DFT results

crystal  space group  case  method  lattice parameter a [Å]  lattice constant b [Å]  c [Å]  volumetric mass density [g/cc]  average distance from each atom to its closest neighbor [Å]  shortest O–neighbor distance in the first coordination shell [Å]
NbInP2O8  C2/m  at 6 gigapascals  HSE06 hybrid DFT  8.144  5.195  7.724  4.062  1.657  1.466